{"formula": "orthorhombic CrNiO₄", "sg": "Cmcm", "xc": "r2SCAN+U", "0 K compliance matrix element S11 [1/TPa]": 5.58, "0 K compliance matrix element S22 [1/TPa]": 8.89, "0 K compliance matrix element S33 [1/TPa]": 10.8, "0 K compliance matrix element S12 [1/TPa]": -1.88, "0 K compliance matrix element S13 [1/TPa]": -2.72, "0 K compliance matrix element S23 [1/TPa]": -1.51}